Computed values

H<sub>2</sub>O* + O* → 2 OH* on the Ru(10-15) surface by RPBE//rev-vdW-DF2 (remark: not checked against measurements) → reaction energy with each species adsorbed separately -0.44 eV
decomposition CH<sub>3</sub>CCH* → CH<sub>3</sub>CC* + H* over Al-terminated γ-TiAl(110) by rev-vdW-DF2 (remark: not checked against measurements) → reaction energy with each species adsorbed separately -0.33 eV
amorphous TiO2 with 4.1 OH per nm², reaction [C2H5O]* + MoO2Cl2 → Cl* + [C2H5O]MoO2Cl at a full inhibitor layer of ethanol (bound by EtOH + OH* → C2H5O* + H2O; 4.1 per nm²), 1.46 nm² cell by r2SCAN+rVV10 (remark: not checked against measurements; one patch of a glass that a learned potential made) → overall energy change of reaction from isolated reactants to isolated products 0.00 eV
W(110)-(2×1)-O (0.5 ML, threefold hollow sites), reaction Hf(NMe2)4 → Hf(NMe2)3* + NMe2* (Hf(NMe2)4 = tetrakis(dimethylamido)hafnium), A = 1.13 nm² per cell by r2SCAN+rVV10 (remark: not checked against measurements) → ΔE<sub>r</sub> for forming the adsorbed products from the non-interacting reactants -3.28 eV
the reaction SiH2Cl2* → SiH2Cl* + Cl* on Ni/Si-terminated NiSi(111) precovered with 2.6 Si per nm², 1.16 nm² cell by rev-vdW-DF2 (remark: not checked against measurements) → reaction energy with each species adsorbed separately -0.71 eV
the reaction CH2NCH* → CH2NC* + H* on Ni-terminated δ-Ni2Si(100) (axes b < a < c) by optB88-vdW//rev-vdW-DF2 (remark: not checked against measurements) → reaction energy with each species adsorbed separately 0.16 eV
the reaction SiH2N(CH3)2* → SiHN(CH3)2* + H* on Si-terminated C54-TiSi2(111) by optB88-vdW//rev-vdW-DF2 (remark: not checked against measurements) → reaction energy with each species adsorbed separately 0.21 eV
the reaction CH3N(CH3)CCH2* → CH3N(CH3)CCH* + H* on Al/Ni-terminated NiAl(110) by optB88-vdW//rev-vdW-DF2 (remark: not checked against measurements) → reaction energy with each species adsorbed separately 0.22 eV
elementary step CH<sub>2</sub>C(CH)N* + O* → CHC(CH)N* + OH* on Mo(111) by rev-vdW-DF2 (remark: not checked against measurements) → reaction energy with each species adsorbed separately 0.40 eV
decomposition of chemisorbed or physisorbed SiH<sub>3</sub>I to surface-bound SiH<sub>2</sub>I and H on Si/Ti-terminated Ti<sub>5</sub>Si<sub>3</sub>(0001) by r2SCAN+rVV10//rev-vdW-DF2 (remark: not checked against measurements; run without spin, with rev-vdW-DF2's change with spin added; the program warned about an electronic state; an adsorbate has partly split) → reaction energy with each species adsorbed separately -1.19 eV
surface reaction CH<sub>3</sub>OH_ads → CH<sub>2</sub>OH_ads + H_ads on Rh(111) with 9.9 × 10¹⁴ cm⁻² of preadsorbed CO, in-plane cell area 1.01 nm² by rev-vdW-DF2 (remark: not checked against measurements) → reaction energy with each species adsorbed separately 0.60 eV
GaN(0001):H, reaction GaCH3(g) + H* → GaH(CH3)* (insertion in a surface bond) at a surface Ga atom, three out of four top-layer atoms carry H, 1.05 nm² simulation cell by RPBE//r2SCAN+rVV10 (remark: not checked against measurements; other bonds change too) → reaction energy relative to the separated reactants -1.18 eV